First-principles data

[r2SCAN meta-GGA] Cu2HgSiSe3S (Cm, no. 8): electron effective mass along b = 0.10 m_e, effective electron mass at 10° to the a* axis = 0.11 m_e, effective mass m_n* for electrons 10° away from the c axis = 0.14 m_e
[r2SCAN+rVV10] C14H19NO2 (P21, no. 4): calculated minimum vertical gap between the valence and conduction bands = 3.65 eV